Simulation summary

crystal & symmetry & system & method & remark & result \\
\hline
Nb-Ru-Fe compound NbRu$_2$Fe & P4/mmm & - & rVV10 & - & elastic constant C12 187.6 GPa; elastic constant C13 154.8 GPa; elastic constant C33 319.1 GPa; elastic constant C44 90.08 GPa; largest spin moment on one atom 3.121 μB; magnetocrystalline anisotropy (positive for an easy axis) -0.088 meV/atom \\
Mo3WO12 & Cm & - & G0W0+BSE & - & binding energy of the lowest direct exciton 0.464 eV; refractive index at 589 nm with excitons 2.393 \\
NaLiRaSnSe$_4$ & I$\bar{4}$ & biaxially strained by -1.6% in the (001) plane & DFT-HSE06 & - & calculated smallest direct gap 3.032 eV; median energy of the optical transitions 6.490 eV; energy relative to the unstrained cell 3.007 meV/atom; mean in-plane stress, positive in tension -1.013 GPa \\
barium tin sulfide BaSnS$_3$ & Cmcm & - & DFT-PBEsol & - & volume 24.0 Å³ per atom \\
AlPt2Cu5 & C2/m & - & PET-OMat-S (machine-learned potential) & without LO-TO splitting & top optical phonon 309 cm⁻¹ \\
VTi$_2$Si$_3$C$_6$ & P3m1 & - & DFT-PBEsol & - & density of states within about 0.4 eV of the Fermi level 0.305 states/eV per atom \\
lanthanum ruthenium gallium silicide La$_2$Ru$_2$GaSi & P4mm & - & PET-OMat-S (machine-learned potential) & - & lowest optical phonon at the zone centre (negative if imaginary) 80.72 cm⁻¹ \\
H$_8$TiAs$_2$F$_6$ & P$\bar{3}$m1 & - & rev-vdW-DF2 & doubtful & hole mass (harmonic mean over directions) 1.934 m_e \\
ScNbCN & P$\bar{6}$m2 & - & DFT-r2SCAN & - & volume 11.3 Å³ per atom \\
sulfur & P3$_2$21 & at a pressure of 0.5 GPa & OFR2 & - & mean electron mass 0.82 electron masses \\
Al$_5$N$_4$P & I$\bar{4}$m2 & - & MACE-MPA-0 (machine-learned potential) & - & elastic constant C44 111.2 GPa; Poisson's ratio (Hill average) 0.288; Vickers hardness (empirical estimate) 12.21 GPa; longitudinal speed of sound in a polycrystal 9.525 km/s; transverse speed of sound in a polycrystal 5.201 km/s; elastic Debye temperature 747.6 K \\
AsS2 & C2/m & +2% uniaxial strain along [010], other dimensions held & GW (G0W0@r2SCAN) & - & calculated band gap 1.59 eV \\